DFT results

Formula, Symmetry, Method, Result
Ta5Rh4Ir intermetallic, "P4/mmm, No. 123", DFT-r2SCAN, R at λ = 450 nm 56 %; R at λ = 550 nm 56 %; R at λ = 633 nm 51 %; R at λ = 650 nm 50 %
MoW3Te4Se4, "P3m1, No. 156", r2SCAN+rVV10, elastic stiffness C11 168 GPa; elastic stiffness C12 33.4 GPa; elastic stiffness C13 11.4 GPa; elastic stiffness C33 47.2 GPa; elastic stiffness C44 17.2 GPa; elastic stiffness C14 0.0 GPa
PtCu12Au3 intermetallic, "P4/mmm, No. 123", DFT-r2SCAN, shortest Cu–Cu distance 2.59 angstrom; NN Pt–Cu separation 2.59 angstrom; NN Cu–Au separation 2.64 angstrom
Ca2Au3Al4Ge2 (calcium gold aluminum germanide), "Cmmm, No. 65", DFT-r2SCAN, magnitude of CQ(Ge) 33.7 MHz; highest Ge NQR frequency 5.59 MHz
HoCoGe2 (holmium cobalt germanide), "Cmcm, No. 63", DFT-r2SCAN, real relative permittivity (n² − k²) at 633 nm 2.2; imaginary part of the dielectric constant at a wavelength of 633 nm 11
Cu2MnTe4 (copper manganese telluride), "Imma, No. 74", DFT-r2SCAN, Vzz at the Mn nucleus -0.17 ×10²¹ V/m²; EFG asymmetry parameter η at the Mn site 0.98; magnitude of CQ(Mn) 1.36 MHz; highest Mn NQR frequency 0.360 MHz
TlZnCrF6, P312, r2SCAN+U, effective DOS Nv (T = 300 K) 1.7e+20 per cm³; ΔE to next VB (same spin) 0.19 eV; separation of the valence-band edges of the two spin channels 0.68 eV
Hf2GaAl6 intermetallic, "C2/m, No. 12", DFT-r2SCAN, unscreened Drude plasma frequency ħω_p 4.63 eV; smallest principal Drude plasma energy ħω_p 3.49 eV; lowest plasmon excitation energy 16.53 eV; plasmonic figure of merit −ε′/ε″ at 633 nm 0.00; solar absorptance αs (opaque) 36 %; VLT (10 nm film) 13 %
La3FeZn intermetallic, "C2/m, No. 12", DFT-r2SCAN, mean La Bader volume 29.7 Å3; mean Fe Bader volume 22.5 Å3; mean Zn Bader volume 30.3 Å3
HfCoRu2C (hafnium cobalt ruthenium carbide), "P4/mmm, No. 123", DFT-r2SCAN, mean Hf Bader volume 12.5 Å3; mean Co Bader volume 11.4 Å3; mean Ru Bader volume 15.9 Å3; mean C Bader volume 7.7 Å3
Y5Au2Sn intermetallic, "I4/mcm, No. 140", DFT-r2SCAN, NN Y–Au separation 3.01 angstrom; NN Y–Sn separation 3.32 angstrom
C20H14N4O4, P-1, r2SCAN+rVV10, first-order pressure coefficient of the electronic gap -57.8 meV/GPa; calculated V(dE_g/dV) 0.71 eV; calculated direct-gap volume deformation potential aV 0.53 eV; inverse volume compressibility 12.3 GPa
Ag2(NH3)4SO4, P-421c, r2SCAN+rVV10 shifted to the HSE06 gap, "direct absorption onset at α = 1 μm⁻¹ 5.35 eV; calculated excess of the optical onset over the energy gap 1.11 eV; direct absorption onset at α = 10 μm⁻¹ 5.40 eV; linear absorption coefficient (direct transitions, 589 nm) 0.00 per μm; ideal solar cell efficiency for a 0.5 μm thick absorber with direct absorption only 0.0 %"
Ti4CoN2, Cmcm, DFT-r2SCAN, elastic stiffness C44 122 GPa; elastic stiffness C55 142 GPa; elastic stiffness C66 156 GPa
Ag3AuIn3O8 (silver gold indium oxide), "P-1, No. 2", DFT-r2SCAN, avg. spin mag. moment per Au (own + induced) 1 μB
VLiH4P4O14, "P-1, No. 2", r2SCAN+U+rVV10 shifted to the HSE06 gap, index of refraction at 589 nm along a principal axis tilted 29° from b 1.58; refractive index at 589 nm nearly parallel to a* 1.64; 589 nm refractive index for polarization 31° off the c-axis 1.65